DFT results

intermetallic Cu5Zn (P-3m1), (10-10)-oriented surface, 8.8 Å thick layer; GGA-PBE (remark: doubtful); mean density of states in a window of roughly ±0.2 eV centred on E_F: 0.298 states/eV per atom
L10 IrV (P4/mmm); GGA-PBEsol; mean density of states in a window of roughly ±0.2 eV centred on E_F: 1.071 states/eV per atom; mean magnitude of the group velocity on the Fermi surface: 4.544 10⁵ m/s
Ru2Al3, (001) film, about 14 Å thick, with Ge for the outermost Al; revPBE; mean density of states in a window of roughly ±0.2 eV centred on E_F: 0.257 states/eV per atom
intermetallic Hf4PtCd (C2/m), (100)-oriented surface, 11.3 Å thick layer; GGA-PBEsol; mean density of states in a window of roughly ±0.2 eV centred on E_F: 1.261 states/eV per atom
intermetallic Co2Al5 (C2/m), (100)-oriented surface, 12.6 Å thick layer; WC; mean density of states in a window of roughly ±0.2 eV centred on E_F: 0.471 states/eV per atom
ZrWC2 (P-6m2); AM05; mean density of states in a window of roughly ±0.2 eV centred on E_F: 0.639 states/eV per atom; mean magnitude of the group velocity on the Fermi surface: 3.141 10⁵ m/s
rhombohedral bismuth (R-3m), (11-20)-oriented surface, 13.6 Å thick layer; optB86b-vdW; mean density of states in a window of roughly ±0.2 eV centred on E_F: 0.302 states/eV per atom
hafnium titanium nitride (HfTi2N3) (Immm), (001)-oriented surface, 18.5 Å thick layer; RPBE; mean density of states in a window of roughly ±0.2 eV centred on E_F: 0.417 states/eV per atom
tetragonal tungsten disilicide (I4/mmm), (110)-oriented surface, 4.6 Å thick layer; GGA-PBE; mean density of states in a window of roughly ±0.2 eV centred on E_F: 0.747 states/eV per atom
copper(II) oxide (P42/mmc), (101)-oriented surface, 7.7 Å thick layer; GGA-PBE; mean density of states in a window of roughly ±0.2 eV centred on E_F: 0.717 states/eV per atom
rutile vanadium dioxide (P42/mnm), (100)-oriented surface, 9.1 Å thick layer; GGA-PBEsol; mean density of states in a window of roughly ±0.2 eV centred on E_F: 0.415 states/eV per atom; DOS spin polarization near E_F: 90.55 %; largest atomic spin magnetic moment: 1.315 μ_B
rock salt lutetium monosulfide, (110)-oriented surface, 9.4 Å thick layer; PBE+D3(BJ); mean density of states in a window of roughly ±0.2 eV centred on E_F: 0.708 states/eV per atom
C54 titanium digermanide (Fddd), (010)-oriented surface, 6.4 Å thick layer; GGA-PBEsol; mean density of states in a window of roughly ±0.2 eV centred on E_F: 0.510 states/eV per atom
vanadium-gallium (Cmmm); RPBE+SOC; mean density of states in a window of roughly ±0.2 eV centred on E_F: 1.146 states/eV per atom; mean magnitude of the group velocity on the Fermi surface: 2.790 10⁵ m/s
rock salt titanium monocarbide, (001)-oriented surface, 6.4 Å thick layer; r²SCAN; mean density of states in a window of roughly ±0.2 eV centred on E_F: 0.168 states/eV per atom
intermetallic CuAl3 (P4/mmm), (110)-oriented surface, 3.9 Å thick layer; GGA-PBEsol (remark: doubtful: the k-mesh, or the interpolation on it, may be too coarse); mean density of states in a window of roughly ±0.2 eV centred on E_F: 0.571 states/eV per atom
FeB-type titanium monosilicide (Pnma), (100)-oriented surface, 16.1 Å thick layer; rVV10; mean density of states in a window of roughly ±0.2 eV centred on E_F: 0.519 states/eV per atom
CdAl (R-3m), (10-10) surface, 4.3 Å film; PBE+D3 (remark: doubtful); mean density of states in a window of roughly ±0.2 eV centred on E_F: 0.454 states/eV per atom
Ti2SiGe, (100) thin film, approximately 7 Å thick, indexed in the ordered unit cell, with Nb on the outermost Ti sites; GGA-PBEsol; mean density of states in a window of roughly ±0.2 eV centred on E_F: 0.720 states/eV per atom
intermetallic AuAgAl (R3m), (11-20)-oriented surface, 5.9 Å thick layer; RPBE; mean density of states in a window of roughly ±0.2 eV centred on E_F: 0.310 states/eV per atom
L10 MnGa (P4/mmm); LDA; mean density of states in a window of roughly ±0.2 eV centred on E_F: 0.499 states/eV per atom; mean magnitude of the group velocity on the Fermi surface: 4.861 10⁵ m/s; DOS spin polarization near E_F: -28.05 %; largest atomic spin magnetic moment: 2.247 μ_B
face-centered cubic aluminum, (001)-oriented surface, 10.0 Å thick layer; LDA; mean density of states in a window of roughly ±0.2 eV centred on E_F: 0.472 states/eV per atom
Pt3S2Se4 (Cm), (010)-oriented surface, 7.4 Å thick layer; GGA-PBE; mean density of states in a window of roughly ±0.2 eV centred on E_F: 0.516 states/eV per atom
Co2NiSi6 (P-3m1), (11-20) surface, 7.5 Å film; GGA-PBE; mean density of states in a window of roughly ±0.2 eV centred on E_F: 0.537 states/eV per atom
3R-niobium diselenide (R3m), two-dimensional structure, 2L; LDA; mean density of states in a window of roughly ±0.2 eV centred on E_F: 0.892 states/eV per atom
SbGaSe2Te (R3m), two-dimensional structure, 2L; PBE+D4 (remark: doubtful); mean density of states in a window of roughly ±0.2 eV centred on E_F: 0.163 states/eV per atom
AlB2 (P6/mmm); GGA-PBEsol; mean density of states in a window of roughly ±0.2 eV centred on E_F: 0.124 states/eV per atom
TiPtSTe3 (Pm), two-dimensional structure, 1 monolayer; LDA; mean density of states in a window of roughly ±0.2 eV centred on E_F: 0.282 states/eV per atom
HfTa2ZrNbC5 (Imm2); r²SCAN; mean density of states in a window of roughly ±0.2 eV centred on E_F: 0.296 states/eV per atom
hafnium tantalum niobium carbide (HfTaNbC3) (Imm2); GGA-PBEsol; mean density of states in a window of roughly ±0.2 eV centred on E_F: 0.292 states/eV per atom
cesium iron arsenide (CsFe2As2) (I4/mmm); r²SCAN; mean density of states in a window of roughly ±0.2 eV centred on E_F: 0.593 states/eV per atom; DOS spin polarization near E_F: -33.44 %; largest atomic spin magnetic moment: 1.402 μ_B
intermetallic RhCo2 (P-3m1), (10-10)-oriented surface, 8.9 Å thick layer; r²SCAN; mean density of states in a window of roughly ±0.2 eV centred on E_F: 0.914 states/eV per atom; DOS spin polarization near E_F: -33.19 %; largest atomic spin magnetic moment: 2.132 μ_B